First-principles data

In-Ga-O in the amorphous phase (In:Ga at. ratio 2:1), O atom (bonded to 3 In; 3.15 Å from the defect) at an O vacancy holding two H (charge +2; as one H on metal and a hydroxyl; the missing O was bonded to 1 In and 2 Ga; nearest metals Ga at 2.0 Å, Ga at 2.1 Å, In at 2.4 Å, In at 3.0 Å and Ga at 3.7 Å) | r2SCAN (remark: not checked against measurements; a learned potential made the glass; without the cell's charged background, about 0.2 eV higher per unit of positive charge; with the core hole its sign may differ) | initial-state O 1s core-level binding energy shift relative to the O average in the defect-free film 0.26 eV | defect-induced initial-state shift in the O 1s binding energy of the same atom 0.05 eV
amorphous Ga-Zn oxide (Ga:Zn = 5:1), O atom (of a hydroxyl; neighbours Ga at 1.83 Å (which has 4 O), Ga at 1.92 Å (3 O); H at 1.054 Å; 1.05 Å from the defect) at interstitial H (charge -1; as a hydroxyl; nearest metals Ga at 2.3 Å, Ga at 2.4 Å, Ga at 2.6 Å, Ga at 2.7 Å and Zn at 3.1 Å) | r2SCAN (remark: not checked against measurements; a learned potential made the glass; metals trap two of the electrons; without the cell's charged background, about 0.2 eV higher per unit of positive charge; with the core hole its sign may differ) | initial-state O 1s core-level binding energy shift relative to the O average in the defect-free film 0.42 eV | defect-induced initial-state shift in the O 1s binding energy of the same atom 0.72 eV
amorphous In-Ga-Zn oxide (In:Ga:Zn = 3:1:1), O atom (bonded to 2 In, 1 Ga and 1 Zn; 2.64 Å from the defect) at an O vacancy with one H 3.6 Å away (charge -1; as H on metal; the missing O was bonded to 2 In and 1 Zn; the metals nearest to the vacant site are In at 1.6 Å, In at 2.1 Å, In at 2.2 Å, Zn at 2.6 Å and Zn at 3.1 Å) | r2SCAN (remark: not checked against measurements; a learned potential made the glass; it may ionize in a larger cell; metals trap two of the electrons, and in HSE06 such forms are almost never as stable as charge +1; without the cell's charged background, about 0.2 eV higher per unit of positive charge; with the core hole its sign may differ) | initial-state O 1s core-level binding energy shift relative to the O average in the defect-free film -0.28 eV | defect-induced initial-state shift in the O 1s binding energy of the same atom 0.13 eV
amorphous In-Ga-Zn-O (In:Ga:Zn = 3:2:1), O atom (bonded to 3 In and 1 Ga; 3.97 Å from the defect) at interstitial H (charge -1; as a hydroxyl; nearest metals Ga at 2.3 Å, Zn at 2.6 Å, In at 2.7 Å, Ga at 2.7 Å and Ga at 3.0 Å) | r2SCAN (remark: not checked against measurements; a learned potential made the glass; it may ionize in a larger cell; metals trap two of the electrons, and in HSE06 such forms are almost never as stable as charge +1; without the cell's charged background, about 0.2 eV higher per unit of positive charge; with the core hole its sign may differ) | initial-state O 1s core-level binding energy shift relative to the O average in the defect-free film 0.45 eV | defect-induced initial-state shift in the O 1s binding energy of the same atom 0.20 eV
amorphous In-Ga-Zn-O (In:Ga:Zn = 3:1:2), O atom (bonded to 3 In and 1 Ga; 3.87 Å from the defect) at an O vacancy (charge +2; the missing O was bonded to 2 In, 1 Ga and 1 Zn; nearest metals In at 2.0 Å, Ga at 2.1 Å, In at 2.6 Å, Zn at 2.8 Å and Zn at 3.2 Å) | r2SCAN (remark: not checked against measurements; a learned potential made the glass; includes a lasting rearrangement of the glass; without the cell's charged background, about 0.2 eV higher per unit of positive charge; with the core hole its sign may differ) | initial-state O 1s core-level binding energy shift relative to the O average in the defect-free film -0.01 eV | defect-induced initial-state shift in the O 1s binding energy of the same atom 0.38 eV
In-Zn-O in the amorphous phase (In:Zn at. ratio 5:1), O atom (bonded to 2 In and 2 Zn; 3.59 Å from the defect) at interstitial H (charge +1; as a hydroxyl; nearest metals Zn at 2.5 Å, In at 2.6 Å, In at 2.7 Å, In at 2.9 Å and In at 3.1 Å) | r2SCAN (remark: not checked against measurements; a learned potential made the glass; without the cell's charged background, about 0.2 eV higher per unit of positive charge; with the core hole its sign may differ) | initial-state O 1s core-level binding energy shift relative to the O average in the defect-free film -0.33 eV | defect-induced initial-state shift in the O 1s binding energy of the same atom -0.06 eV
Ga-Zn-O in the amorphous phase (Ga:Zn at. ratio 1:1), O atom (bonded to 1 Ga and 3 Zn; 3.09 Å from the defect) at an O vacancy holding one H (charge +1; as H on metal; the missing O was bonded to 2 Ga and 1 Zn; nearest metals Ga at 1.8 Å, Ga at 1.9 Å, Zn at 2.6 Å, Zn at 2.9 Å and Ga at 3.3 Å) | r2SCAN (remark: not checked against measurements; a learned potential made the glass; without the cell's charged background, about 0.2 eV higher per unit of positive charge; with the core hole its sign may differ) | initial-state O 1s core-level binding energy shift relative to the O average in the defect-free film 0.38 eV | defect-induced initial-state shift in the O 1s binding energy of the same atom -0.04 eV
amorphous In-Ga-Zn-O (In:Ga:Zn = 2:3:1), O atom (bonded to 1 In and 2 Ga; 3.59 Å from the defect) at an O vacancy (charge +2; the missing O was bonded to 2 In, 1 Ga and 1 Zn; nearest metals In at 2.3 Å, Zn at 2.3 Å, In at 2.9 Å, Ga at 2.9 Å and Ga at 3.4 Å) | r2SCAN (remark: not checked against measurements; a learned potential made the glass; without the cell's charged background, about 0.2 eV higher per unit of positive charge; with the core hole its sign may differ) | initial-state O 1s core-level binding energy shift relative to the O average in the defect-free film 0.04 eV | defect-induced initial-state shift in the O 1s binding energy of the same atom -0.23 eV